InGaZnO$_{4}$ with an amorphous structure, O atom (bonded to 2 Ga and 1 Zn; 3.31 Å from the defect) at interstitial H (charge +1; as a hydroxyl; nearest metals Ga at 2.4 Å, Ga at 2.5 Å, In at 2.5 Å, In at 2.6 Å and Zn at 3.3 Å) by r2SCAN (remark: such values missed their lab check; a learned potential made the glass) -> NQCC C_Q for ¹⁷O 5.61 MHz, electric-field-gradient (EFG) asymmetry η 0.50
amorphous In-Ga oxide (In:Ga = 3:1), O atom (bonded to 2 In and 2 Ga; 2.89 Å from the defect) at an O vacancy (charge +2; the missing O was bonded to 3 In; nearest metals In at 2.3 Å, In at 2.4 Å, In at 2.5 Å, In at 2.8 Å and Ga at 3.7 Å) by HSE06 on r²SCAN geometries (remark: such values missed their lab check; a learned potential made the glass) -> NQCC C_Q for ¹⁷O 3.29 MHz